| crystal | case | method | remark | result |
|---|---|---|---|---|
| Mn(SiCl3)(CO)5(s) | molecular crystal, space group P21/c, Z = 8 in the primitive cell | rev-vdW-DF2 | this method missed its lab check on differences between like compounds; melting and decomposition are ignored; this method overstates metal-organics' vapor pressures, on average over tenfold; a very soft mode may overstate the entropy and pressure; this functional's sublimation energies depend on the pseudopotentials | log10(p_vap/Pa) at -25 °C -1.3; log10(p_vap/Pa) at 25 °C 1.6; log10(p_vap/Pa) at 75 °C 3.7; equilibrium sublimation temperature at p = 1 Torr 308 K |
| solid Mn(CO)5Cl | molecular crystal, space group Pnma, 4 formula units per primitive cell | r2SCAN-D4//rev-vdW-DF2 | the same calculation in rev-vdW-DF2 missed its lab check on differences between like compounds; melting and decomposition are ignored; this method overstates metal-organics' vapor pressures, on average over tenfold | log10(p_vap/Pa) at -25 °C -1.6; log10(p_vap/Pa) at 25 °C 1.3; log10(p_vap/Pa) at 75 °C 3.3; equilibrium sublimation temperature at p = 1 Torr 316 K |
| solid Hf2(C6H18N4Si)2(NMe2)4 (C6H18N4Si has SMILES CN(C)[Si]([N-2])(N(C)C)N(C)C) | molecular crystal, space group P21/c, Z = 2 in the primitive cell | r2SCAN-D4//rev-vdW-DF2 | the same calculation in rev-vdW-DF2 missed its lab check on differences between like compounds; melting and decomposition are ignored; this method overstates metal-organics' vapor pressures, on average over tenfold | log10(p_vap/Pa) at 25 °C -7.9; log10(p_vap/Pa) at 175 °C 1.7; log10(p_vap/Pa) at 225 °C 3.6; log10(p_vap/Pa) at 275 °C 5.2; equilibrium sublimation temperature at p = 1 Torr 457 K |
| solid Al2(C6H11O)2Cl4 (C6H11O has SMILES [O-]C1CCCCC1) | molecular crystal, space group P-1, 1 formula unit per primitive cell | r2SCAN-D4//rev-vdW-DF2 | the same calculation in rev-vdW-DF2 missed its lab check on differences between like compounds; melting and decomposition are ignored; this method overstates metal-organics' vapor pressures, on average over tenfold | log10(p_vap/Pa) at 25 °C -3.4; log10(p_vap/Pa) at 150 °C 2.9; log10(p_vap/Pa) at 200 °C 4.4; log10(p_vap/Pa) at 250 °C 5.7; equilibrium sublimation temperature at p = 1 Torr 403 K |
| solid C2H8ClNOSi (SMILES C[N+]1(C)O[SiH2-]1Cl) | molecular crystal, space group P-1, Z = 2 in the primitive cell | r2SCAN+rVV10//rev-vdW-DF2 | the same calculation in rev-vdW-DF2 missed its lab check on differences between like compounds; melting and decomposition are ignored; the molecule's bonding changes as it leaves the crystal | log10(p_vap/Pa) at -50 °C -0.3; log10(p_vap/Pa) at 0 °C 2.5; log10(p_vap/Pa) at 25 °C 3.6; log10(p_vap/Pa) at 50 °C 4.4; equilibrium sublimation temperature at p = 1 Torr 265 K |
| solid Sn(Me)Cl3 | molecular crystal, space group Pna21 | r2SCAN+rVV10//rev-vdW-DF2 | the same calculation in rev-vdW-DF2 missed its lab check on differences between like compounds; melting and decomposition are ignored | log10(p_vap/Pa) at -25 °C -0.4; log10(p_vap/Pa) at 25 °C 2.1; log10(p_vap/Pa) at 75 °C 3.8; equilibrium sublimation temperature at p = 1 Torr 299 K |
| Zr(C5H5)2Cl2(s) | molecular crystal, space group P-1, Z = 4 in the primitive cell | r2SCAN-D4//rev-vdW-DF2 | the same calculation in rev-vdW-DF2 missed its lab check on differences between like compounds; melting and decomposition are ignored; this method overstates metal-organics' vapor pressures, on average over tenfold | log10(p_vap/Pa) at 25 °C -0.6; log10(p_vap/Pa) at 100 °C 2.6; log10(p_vap/Pa) at 150 °C 4.2; log10(p_vap/Pa) at 200 °C 5.3; equilibrium sublimation temperature at p = 1 Torr 359 K |
| GeBr4(s) | molecular crystal, space group Pa-3, 8 formula units per primitive cell | PBE0-D4//rev-vdW-DF2 | the same calculation in rev-vdW-DF2 missed its lab check on differences between like compounds; melting and decomposition are ignored | log10(p_vap/Pa) at -50 °C -2.3; log10(p_vap/Pa) at 0 °C 0.6; log10(p_vap/Pa) at 25 °C 1.7; log10(p_vap/Pa) at 50 °C 2.6; equilibrium sublimation temperature at p = 1 Torr 310 K |
| solid C8H18Br4Si2 (SMILES CC(C)(C)[Si](Br)(Br)[Si](Br)(Br)C(C)(C)C) | molecular crystal in the P-1 structure, primitive cell of 1 formula unit | r2SCAN-D4//rev-vdW-DF2 | the same calculation in rev-vdW-DF2 missed its lab check on differences between like compounds; melting and decomposition are ignored; a very soft mode may overstate the entropy and pressure | log10(p_vap/Pa) at 25 °C 0.8; log10(p_vap/Pa) at 75 °C 3.0; log10(p_vap/Pa) at 125 °C 4.6; log10(p_vap/Pa) at 175 °C 5.8; equilibrium sublimation temperature at p = 1 Torr 327 K |
| solid Zn2(C6H12NS2)4 (C6H12NS2 has SMILES CCN(C(=S)[S-])C(C)C) | molecular crystal, space group P21/c, Z = 2 in the primitive cell | r2SCAN-D4//rev-vdW-DF2 | the same calculation in rev-vdW-DF2 missed its lab check on differences between like compounds; melting and decomposition are ignored; this method overstates metal-organics' vapor pressures, on average over tenfold | log10(p_vap/Pa) at 25 °C -6.8; log10(p_vap/Pa) at 175 °C 1.7; log10(p_vap/Pa) at 225 °C 3.4; log10(p_vap/Pa) at 275 °C 4.7; equilibrium sublimation temperature at p = 1 Torr 460 K |
| solid Mo2O2Cl8 | molecular crystal, space group P-1, 1 formula unit per primitive cell | r2SCAN+rVV10//rev-vdW-DF2 | the same calculation in rev-vdW-DF2 missed its lab check on differences between like compounds; melting and decomposition are ignored | log10(p_vap/Pa) at -25 °C -0.9; log10(p_vap/Pa) at 25 °C 1.7; log10(p_vap/Pa) at 75 °C 3.6; equilibrium sublimation temperature at p = 1 Torr 308 K |
| CdI2(s) | layered structure, space group P-3m1, 1 formula unit per primitive cell | PBE0-D4//rev-vdW-DF2 | the same calculation in rev-vdW-DF2 missed its lab check on differences between like compounds; melting and decomposition are ignored | log10(p_vap/Pa) at 25 °C -14.0; log10(p_vap/Pa) at 300 °C -0.9; log10(p_vap/Pa) at 350 °C 0.3; log10(p_vap/Pa) at 400 °C 1.2; equilibrium sublimation temperature at p = 1 Torr 728 K |